DFT results

A neutral Pt-on-Mo antisite (Pt_Mo) in tetragonal MoPt3 in P4/mmm (36-atom cell, Mo-rich) was studied in r2SCAN (remark: doubtful), where its ΔEf equals 1.02 eV. A neutral missing Co atom (v_Co) (site 4 of 4) in trigonal Mg3NbCo8 in P3m1 (36-atom cell, from the pure elements) was studied in r2SCAN, where its ΔEf equals 1.80 eV. Within MACE-MPA-0+D3(BJ) (machine-learned potential), a neutral missing Sc atom (v_Sc) (site 2 of 4) in monoclinic YSc4AlN6 in Pm (24-atom cell, from the pure elements) is found to have a ΔEf of 8.96 eV. A neutral O interstitial in Ga5N4As in R3m (30-atom cell, from the pure elements) was studied in SOGGA (remark: doubtful: it includes the strain energy of another functional's geometry), where its ΔEf equals -1.86 eV. A neutral missing Ba atom (v_Ba) (next to 10 Ba and 2 Ca) in cubic Ba7Ca in Fm-3m (32-atom cell, Ba-rich) was studied in HSE06 (remark: doubtful: it includes the strain energy of another functional's geometry), where its ΔEf equals 1.01 eV. A neutral Te-on-W antisite (next to 6 S) in W3MoS6Te2 in P-6m2 (36-atom cell, from the pure elements) was studied in GAM (remark: doubtful: it includes the strain energy of another functional's geometry), where its ΔEf equals 4.78 eV. A neutral native Na interstitial (Na_i) in trigonal Cs2NaVI6 in P-3m1 (30-atom cell, from the pure elements) was studied in PET-OMat-S (machine-learned potential), where its ΔEf equals -1.42 eV. A neutral Al-on-Nb antisite (Al_Nb) in rhombohedral Nb2Cr3Al in R-3m (24-atom cell, from the pure elements) was studied in TM (remark: doubtful: it includes the strain energy of another functional's geometry), where its ΔEf equals 0.90 eV. Within r2SCAN, a neutral missing Zr atom (v_Zr) in hexagonal Hf3Zr3GaBi2 in P-62m (27-atom cell, from the pure elements) is found to have a ΔEf of 2.58 eV. A neutral Au-on-Rh antisite (Au_Rh) in rhombohedral Mg4RhPd2Au in R-3m (32-atom cell, from the pure elements) was studied in r²SCAN+SOC (remark: doubtful: it includes the strain energy of another functional's geometry), where its ΔEf equals -0.28 eV. A neutral Zn-on-Mg antisite (Zn_Mg) (site 1 of 2) in monoclinic MgZnSiO4 in C2/m (28-atom cell, from the pure elements) was studied in HSE06 (remark: doubtful: it includes the strain energy of another functional's geometry), where its ΔEf equals 2.94 eV. A neutral Mg-on-In antisite (Mg_In) (site 1 of 2) in rhombohedral MgIn2GeO6 in R3 (40-atom cell, from the pure elements) was studied in HSE06 (remark: doubtful: it includes the strain energy of another functional's geometry), where its ΔEf equals 0.50 eV. Within BEEF-vdW, a neutral Y-on-Al antisite (Y_Al) in tetragonal YSc2AlC in P4/mmm (30-atom cell, from the pure elements) (remark: doubtful: it includes the strain energy of another functional's geometry) is found to have a ΔEf of 3.26 eV. A neutral missing La atom (v_La) in orthorhombic La2PtPd5 in Pbam (32-atom cell, from the pure elements) was studied in rev-vdW-DF2 (remark: doubtful: it includes the strain energy of another functional's geometry), where its ΔEf equals 5.25 eV. A neutral missing Zr atom (v_Zr) in hexagonal ZrNi3Ge2 in P6_3/mmc (36-atom cell, from the pure elements) was studied in MACE-MPA-0 (machine-learned potential), where its ΔEf equals 3.07 eV. Within AM05, neutral H in an interstitial position (H_i) in monoclinic Sr4BiBr5 in C2/m (30-atom cell, from the pure elements) (remark: doubtful: it includes the strain energy of another functional's geometry) is found to have a ΔEf of 0.89 eV. A neutral Ni vacancy in Co3NiAl4 in P4/mmm (32-atom cell, from the pure elements) was studied in PBEsol, where its ΔEf equals 1.18 eV. Within TM, a neutral Sn-on-S antisite (Sn_S) (next to 3 Sn) in a sheet of HfSn2S3Se3 (27-atom cell, from the pure elements) (remark: doubtful: it includes the strain energy of another functional's geometry) is found to have a ΔEf of 1.46 eV. A neutral missing Pd atom (v_Pd) (site 2 of 2) in tetragonal CrPtPd6 in P4/mmm (32-atom cell, from the pure elements) was studied in SevenNet-l3i5 (machine-learned potential), where its ΔEf equals 1.17 eV. A neutral missing Ru atom (v_Ru) (14-fold site) in orthorhombic Ru6GeSi5 in Pmmm (24-atom cell, from the pure elements) was studied in HSE06 (remark: doubtful: it includes the strain energy of another functional's geometry), where its ΔEf equals 2.84 eV. Within PBEsol, a neutral missing Cu atom (v_Cu) in orthorhombic Cu2HgSnSe2Te2 in Fmm2 (32-atom cell, from the pure elements) is found to have a ΔEf of 0.31 eV. Within r²SCAN+rVV10+SOC, a neutral missing Ta atom (v_Ta) (next to 12 Pd) in tetragonal Ta3Pd7Au2 in I4/mmm (24-atom cell, from the pure elements) (remark: doubtful: it includes the strain energy of another functional's geometry) is found to have a ΔEf of 3.52 eV. A neutral missing Y atom (v_Y) (site 1 of 2) in orthorhombic LaY3Te4 in Cmmm (48-atom cell, from the pure elements) was studied in r²SCAN+rVV10, where its ΔEf equals 0.71 eV. A neutral Pb-on-Se antisite (Pb_Se) in tetragonal Li2PbGeSe4 in I-42m (32-atom cell, from the pure elements) was studied in vdW-DF-cx (remark: doubtful: it includes the strain energy of another functional's geometry), where its ΔEf equals 2.44 eV.